Simulation summary

TiB in Pnma was studied in r2SCAN + Boltzmann transport (remark: this method missed its lab check), where its phonon-limited resistivity at 373 K (along a) equals 34.1 μΩ cm, its phonon-limited resistivity at 373 K (along b) equals 13.4 μΩ cm, its phonon-limited resistivity at 373 K (along c) equals 29.6 μΩ cm and its phonon-limited resistivity at 373 K (averaged over directions) equals 21.8 μΩ cm.
TaMoN in P4/nmm was studied in r2SCAN+SOC + Boltzmann transport (remark: the same calculation in r2SCAN missed its lab check; the phonons aren't converged; the lattice has imaginary phonons at 295 K in one or more functionals), where its phonon-limited resistivity at 373 K (along a) equals 12.1 μΩ cm, its phonon-limited resistivity at 373 K (along c) equals 94.0 μΩ cm and its phonon-limited resistivity at 373 K (averaged over directions) equals 17.1 μΩ cm.
B19 CdAu was studied in PBEsol + Boltzmann transport (remark: the same calculation in r2SCAN missed its lab check), where its phonon-limited resistivity at 373 K (along a) equals 6.67 μΩ cm, its phonon-limited resistivity at 373 K (along b) equals 8.19 μΩ cm, its phonon-limited resistivity at 373 K (along c) equals 8.13 μΩ cm and its phonon-limited resistivity at 373 K (averaged over directions) equals 7.59 μΩ cm.
Al3Cu2 in #164 was studied in RPBE + Boltzmann transport (remark: the same calculation in r2SCAN missed its lab check), where its phonon-limited resistivity at 373 K (along a) equals 10.6 μΩ cm, its phonon-limited resistivity at 373 K (along c) equals 12.8 μΩ cm and its phonon-limited resistivity at 373 K (averaged over directions) equals 11.3 μΩ cm.